{"formula": "hexagonal Fe5Ge3", "sg": "P63/mcm", "case": "Ni on the Fe site (Ni_Fe) (8-fold site), on 1 of 20 sublattice sites", "xc": "PBEsol", "density of states within about 0.4 eV of the Fermi level [states/eV per atom]": 0.932, "spin polarisation near the Fermi level [%]": -56.15, "net spin moment of the cell [μB]": 32.63, "largest spin moment on one atom [μB]": 2.036}
{"formula": "Ag4Al7", "sg": "P1", "xc": "HISS", "density of states within about 0.4 eV of the Fermi level [states/eV per atom]": 0.252}
{"formula": "cubic Ba3Bi4O12", "sg": "Im-3", "case": "neutral missing Bi atom (v_Bi), 38 atoms/cell", "xc": "HSE03", "remark": "doubtful: the run may have ended in a false, metastable or unconverged electronic or spin state", "density of states within about 0.4 eV of the Fermi level [states/eV per atom]": 0.642}
{"formula": "monoclinic PdPt9Al6", "sg": "Pm", "case": "well-separated dopants", "xc": "HSE06", "density of states within about 0.4 eV of the Fermi level [states/eV per atom]": 0.230}
{"formula": "tetragonal NbW6Mo", "sg": "P4/mmm", "xc": "HISS", "density of states within about 0.4 eV of the Fermi level [states/eV per atom]": 0.271}
{"formula": "V5RuSi2", "sg": "P-4m2", "case": "neutral Ru vacancy, 32-atom cell", "xc": "v2-sregTM", "density of states within about 0.4 eV of the Fermi level [states/eV per atom]": 0.767}
{"formula": "hexagonal PuH3", "sg": "P63/mmc", "case": "Hf on the Pu site (Hf_Pu), on 1 of 6 sublattice sites", "xc": "GAM", "density of states within about 0.4 eV of the Fermi level [states/eV per atom]": 0.947, "spin polarisation near the Fermi level [%]": 99.89, "net spin moment of the cell [μB]": 26, "largest spin moment on one atom [μB]": 5.249}
{"formula": "tetragonal Sc2MoGa5", "sg": "I4mm", "case": "neutral Mo antisite on the Ga site (Mo_Ga) (10-fold site), 32 atoms/cell", "xc": "r2SCAN", "density of states within about 0.4 eV of the Fermi level [states/eV per atom]": 0.382}
{"formula": "Zr5BN4", "sg": "I4/m", "case": "Ti substituting for Zr (next to 1 B and 5 N), 1 in 15", "xc": "GAM", "density of states within about 0.4 eV of the Fermi level [states/eV per atom]": 0.294}
{"formula": "Ag7Al", "sg": "Pmmm", "xc": "TM", "density of states within about 0.4 eV of the Fermi level [states/eV per atom]": 0.276}
{"formula": "monoclinic Au5In9Sn", "sg": "Cm", "case": "Zn on the Au site (Zn_Au) (site 1 of 5), on 1 of 15 sublattice sites", "xc": "r2SCAN", "density of states within about 0.4 eV of the Fermi level [states/eV per atom]": 0.324}
{"formula": "tetragonal CuHf2Bi3", "sg": "P-4m2", "case": "As on the Bi site (As_Bi) (8-fold site), on 1 of 12 sublattice sites", "xc": "HSE06", "density of states within about 0.4 eV of the Fermi level [states/eV per atom]": 0.397}
{"formula": "tetragonal Ca3Pd2Ag", "sg": "P4/mmm", "case": "Mg on the Ag site (Mg_Ag), on 1 of 4 sublattice sites", "xc": "PBEsol", "density of states within about 0.4 eV of the Fermi level [states/eV per atom]": 0.415}
{"formula": "rhombohedral Y8C3NS4", "sg": "R-3m", "xc": "vdW-DF3-opt2", "density of states within about 0.4 eV of the Fermi level [states/eV per atom]": 0.153}
{"formula": "9R-BaRuO3", "case": "Y on the Ru site (Y_Ru) (site 1 of 2), on 1 of 6 sublattice sites", "xc": "r²SCAN+SOC", "density of states within about 0.4 eV of the Fermi level [states/eV per atom]": 0.590}
{"formula": "tetragonal La2ScAg", "sg": "P4mm", "xc": "r²SCAN+SOC", "density of states within about 0.4 eV of the Fermi level [states/eV per atom]": 1.335}
{"formula": "tetragonal Ta4FeZn", "sg": "P4/mcc", "case": "neutral Fe antisite on the Zn site (Fe_Zn), 24 atoms/cell", "xc": "r2SCAN", "density of states within about 0.4 eV of the Fermi level [states/eV per atom]": 1.001}
{"formula": "Ir", "case": "substitutional Co dopant (Co_Ir), 3.7% Co doping", "xc": "PBEsol", "remark": "doubtful: the k-mesh, or the interpolation on it, may be too coarse", "density of states within about 0.4 eV of the Fermi level [states/eV per atom]": 0.947}
{"formula": "orthorhombic WAlO4", "sg": "Cmmm", "case": "Sc on the W site (Sc_W), on 1 of 4 sublattice sites", "xc": "PBEsol", "remark": "doubtful: the average over energy may be far from the value at the Fermi level itself, and can even change the other way", "density of states within about 0.4 eV of the Fermi level [states/eV per atom]": 0.123}
{"formula": "CaF2-type NiSi2", "case": "Pb on the Ni site (Pb_Ni), on 1 of 16 sublattice sites", "xc": "LDA", "density of states within about 0.4 eV of the Fermi level [states/eV per atom]": 0.375}
{"formula": "cubic Mn2CoSb", "sg": "F-43m", "xc": "r2SCAN", "remark": "doubtful: the run may have ended in a false, metastable or unconverged electronic or spin state", "density of states within about 0.4 eV of the Fermi level [states/eV per atom]": 1.030, "spin polarisation near the Fermi level [%]": -60.21, "largest spin moment on one atom [μB]": 3.464}
{"formula": "rhombohedral Nb3Ru4Ga", "sg": "R-3m", "case": "Pd on the Ru site (Pd_Ru) (next to 3 Ga, 5 Nb and 6 Ru), 25% Pd doping", "xc": "LAK", "remark": "doubtful: the cell isn't fully relaxed", "density of states within about 0.4 eV of the Fermi level [states/eV per atom]": 0.734}
{"formula": "CsCl-type MnPd", "case": "Zr on the Mn site (Zr_Mn), on 1 of 16 sublattice sites", "xc": "PBEsol", "density of states within about 0.4 eV of the Fermi level [states/eV per atom]": 0.674, "spin polarisation near the Fermi level [%]": -2.41, "net spin moment of the cell [μB]": 4.48, "largest spin moment on one atom [μB]": 3.939}
{"formula": "monoclinic NiCu7", "sg": "P2/m", "xc": "N12", "density of states within about 0.4 eV of the Fermi level [states/eV per atom]": 0.401}